Compound; System; Functional; Remark; Result
chlorine transfer to the surface (NiCl2* → NiCl* + Cl*) on Si-terminated NiSi2(111) with an initial Si adatom density of 15.6 nm⁻²; cell cross-section 1.15 nm^2; rev-vdW-DF2; "this method missed its lab check on clean surfaces' barriers; an adsorbed state may be short-lived"; reverse activation barrier from the separately adsorbed products 0.42 eV
a Ge dangling bond (backed by three Ge) near the interface of GeO2 on Ge(001); 1.5 Å into the Ge from interface 2, total charge 0, reaction: Ge• + HCl → Ge-Cl + H; HSE06; "one path at one site in one model; the released atom ends up bonded, not free; an end point may not be fully relaxed; the path dips below its start; the reactants have a lower arrangement; not checked against measurements"; reaction energy (final less initial state) 0.01 eV
the aqueous cleavage of the Si-O bond of Si(OH)F2-OH by H2PO4⁻; 3 further explicit waters, etchant at 1 mol/L, associative path; B3LYP-D4/C-PCM; this method missed its lab check; Gibbs energy rise at 25 °C (between the two points that set ωB97M-V's barrier) 40.3 kJ/mol
short-circuited RuO2(100)/Pca2_1-Hf0.5Zr0.5O2(001)/RuO2(100) heterostructure with each electrode terminated by its O plane; 8 cation planes thick, ordered alloy, rutile RuO2 strained to fit the film, abrupt single-domain model, polarization counted from cubic fluorite, with 1/2 O removed and 1/2 N added for each outermost cation at its top interface; r²SCAN+rVV10; "not checked against measurements; an electrode reconstructed"; voltage on the top electrode that makes both polarities equally stable (to first order) -0.54 V